First-principles data

According to optB86b-vdW on r²SCAN geometries, Re diffusing by the vacancy mechanism in trigonal NV2 [P-31m] (at a V lattice site with a paired V vacancy, rich limits bounded by the pure elements or by spontaneously forming vacancies, no competing compounds included) (remark: the same calculation in r2SCAN missed its lab check; diffusion in real samples may be far faster) has an activation energy of diffusion with equilibrium vacancies (V-rich) of 5.78 eV and an activation energy of diffusion with equilibrium vacancies (N-rich) of 4.13 eV.
At the DD-r²SCAN level, a Zn-on-Hf substitution (ZnHf) in tetragonal HfO4Si [I41/amd] (μ_tot(q = -1) = 1 μB, μ_tot(q = -2) = 0 μB) (remark: one charge is never the lowest (negative U); such values missed their lab check) shows a relaxation energy (charge -1, from the geometry of charge -2) of 1.15 eV, a Huang Rhys factor (charge -1, from the geometry of charge -2) of 31, an effective phonon energy (charge -1, along the -1/-2 configuration coordinate) of 30 meV, a relaxation energy (charge -2, from the geometry of charge -1) of 1.51 eV, a Huang Rhys factor (charge -2, from the geometry of charge -1) of 39 and an effective phonon energy (charge -2, along the -1/-2 configuration coordinate) of 34 meV.
According to DFT-HSE06, the Sb–vacancy complex (SbSn–VSn) in rutile O2Sn (charge -2, spin 1/2, about C1 symmetry, nucleus: O with 2 Sn at 2.06 to 2.09 Å, with the most spin) (remark: not fully relaxed) has a net p spin on the atom (in its PAW sphere) of 0.723 electrons.
At the HSE06-D3(BJ)//r²SCAN+rVV10 level, the etch step (*O)3Si(OH) + HF(g) + NH3(g) → (*O)3SiF + H2O(g) + NH3(g) (HF replacing OH, with NH3 as the proton's relay) on TMS-functionalized amorphous SiO2 with 2.1 O-TMS groups/nm² and 2.1 OH groups/nm² (Si center with Si-O distances of 1.60, 1.61, 1.62 and 1.65 Å before reaction, 1.62 Å bond cleaved, 1.45 nm² simulation cell) (remark: not checked against measurements; one patch of a glass that a learned potential made; one site of one small amorphous model) shows a reaction energy (from the separated reactants to the separated products) of -0.07 eV, a reaction energy (from the separated reactants to the adsorbed products, before desorption) of -1.24 eV and a desorption energy of both gaseous products of 1.17 eV.
According to binary-encounter-Bethe (BEB) theory on G0W0 levels//ωB97X-D3(BJ), gaseous RuCpMe(CO)2 (name: dicarbonyl(cyclopentadienyl)(methyl)ruthenium) (remark: not checked against measurements) has a peak total electron-impact ionization cross section of 27.4 Å² and an electron energy at the peak of the ionization cross section of 78 eV.
According to DD-PBE0 on HSE06 geometries, the S–H complex (S_N–H_i) in zinc-blende BN (charge +1, spin 1/2, about Cs symmetry, nucleus: S with 4 B at 1.72 to 1.80 Å, part of the defect, 1.72 Å from the atom with the most spin) (remark: this charge is never the stable one) has a quadrupole coupling eQVzz/h of ³³S of -3.41 MHz and a net spin on the atom (in its Voronoi cell) of 0.035 electrons.
According to DFT-r2SCAN, an O atom (bonded to 1 In, 1 Ga and 2 Zn; 3.21 Å from the defect) at an O vacancy (charge 0; the missing O was bonded to 2 Ga and 1 Zn; nearest metals Ga at 1.0 Å, Ga at 2.0 Å, Zn at 2.4 Å, Zn at 3.1 Å and Zn at 3.6 Å) in amorphous multicomponent oxide with In, Ga and Zn cations in a mole ratio of 1:3:6 (remark: such values missed their lab check; a learned potential made the glass; the sign means little, as η is near 1) has a quadrupole coupling C_Q of ¹⁷O of 2.79 MHz and a field-gradient asymmetry η of 0.99.
According to r²SCAN ΔSCF on r²SCAN+rVV10 geometries, a surface In atom (bonded to 5 O, and to F of the adsorbate; 0.8 Å below the adsorbate-free surface's top heavy atom; one of 2 alike) beside reacted XeF2 (split into FXe (on O) and F (on In)) on clean In2O3(111) (bixbyite, space group Ia-3) (adsorption density 0.56 nm⁻²) (remark: its lab check passed, but had no case like this; other products may be lower) has a core-level In 3d5/2 binding-energy shift (relative to the substrate's own line) of 0.16 eV, an initial-state part of the In 3d5/2 shift (relative to the substrate's own line) of -0.01 eV and a final-state (screening) part of the In 3d5/2 shift (relative to the substrate's own line) of 0.17 eV.
According to BEEF-vdW on rescaled rev-vdW-DF2 geometries, F out-diffusion at Si-terminated ZrSi2(021) (b > a > c, F adlayer at 9.8 atoms nm⁻², 6 per cell, its weakest-bound atom from the most stable site 2.58–5.16 Å deep to the most stable site no deeper than 2.58 Å, other adatoms left on the surface) (remark: not checked against measurements; a lower minimum on the inner side makes the barrier from there higher; the saddle leads to a state with another adatom moved) has an overall barrier (without zero-point energy) of 0.64 eV.
According to ωB97M-V/C-PCM//B3LYP-D4, the NH3-aided breaking of the Si-Si bond by H2O under aqueous conditions in silicon modeled as the cluster SiH(SiH3)F-SiH3 (explicit solvation by 3 further H2O, 1 mol dm⁻³ etchant, by an associative mechanism) (remark: this method missed its lab check; the change with temperature is unreliable) has a log10 of the Eyring rate per bond in s⁻¹ (80 °C, 1 mol/L of etchant) of 3.9.
According to PBE0-D3(BJ) on r²SCAN+rVV10 geometries, one Xe atom in amorphous TiSi2O6 (remark: not checked against measurements; a learned potential made the glass; in some cells counted from a lower form of the glass) has a barrier to diffusion (highest point of the easiest path through the glass, relative to the lowest site, median over 5 cells) of 2.91 eV.
At the DFT-HSE06 level, a near-interface Si dangling bond backed by three C, SiO2 on 4H-SiC(1-100) (0.2 Å into the 4H-SiC from interface 1, total charge 0, reaction: Si• + HF → Si-F + H) (remark: one path at one site in one model; the released atom ends up bonded, not free; the products have a lower arrangement; not checked against measurements) shows an energy of the final state relative to the neutral dangling bond alone and HF in the gas of -0.21 eV.
At the r²SCAN-D4//ωB97X-D3(BJ) level, the gas-phase abstraction Sc(Me-amd)3 + CH3 → Sc(CH3NC(CH3)NCH2)(Me-amd)2 + CH4 (Me-amd: N,N'-dimethylacetamidinate) (remark: the same calculation in ωB97M-V missed its lab check on transition metals' reaction enthalpies) shows a reaction enthalpy at 298 K of -83.8 kJ/mol.
According to LC-ωPBE-D3(BJ)/SMD//B3LYP-D4, the aqueous cleavage of the Si-Si bond of Si(SiH3)(OH)2-SiH3 (a cluster model of silicon) by water (no further explicit waters, etchant at 1 mol/L, direct path with no adduct) (remark: this method missed its lab check) has a Gibbs energy of the reactant complex relative to the separated reactants (25 °C) of 6.7 kJ/mol, a Gibbs energy of the transition state relative to the separated reactants (Si-O forms, Si-Si breaks and H transfer, 25 °C) of 151.9 kJ/mol and a Gibbs energy of the product complex relative to the separated reactants (25 °C) of -88.2 kJ/mol.
At the DFT-r2SCAN level, an O atom (bonded to 3 Ga; 3.10 Å from the defect) at an O vacancy (charge +2; the missing O was bonded to 4 Ga; nearest metals Ga at 2.0 Å, Ga at 2.1 Å, Ga at 2.3 Å, Ga at 2.4 Å and Ga at 3.6 Å) in amorphous gallium-zinc oxide (5:1 Ga:Zn) (remark: not checked against measurements; a learned potential made the glass; without the cell's charged background, about 0.2 eV higher per unit of positive charge; with the core hole its sign may differ) shows an initial-state O 1s binding-energy shift (relative to its element's mean in the defect-free film) of -0.17 eV and an initial-state O 1s binding-energy shift (relative to the same atom without the defect) of 0.06 eV.
At the HSE06-D3(BJ)//r²SCAN+rVV10 level, the reaction N-Zr(NEtMe)3* + NH3 + NH3 → N-Zr(NH2)(NEtMe)2* + HNEtMe + NH3 (co-reactant's ligand exchange; following N-H* + Zr(NEtMe)4 → N-Zr(NEtMe)3* + HNEtMe; the grafted Zr is bonded to one NH and one NH2 of the surface) on β-Si3N4(0001) slab with 6.0 NH2 and 6.0 NH surface sites per nm² (simulation cell of area 1.50 nm²) (remark: r2SCAN+rVV10 missed its lab check on barriers; a higher saddle may lie on the way) shows an activation barrier (from the adsorbed state) of 1.37 eV, a transition-state energy (relative to the separated reactants) of 0.39 eV and a reverse barrier (from the adsorbed products) of 0.69 eV.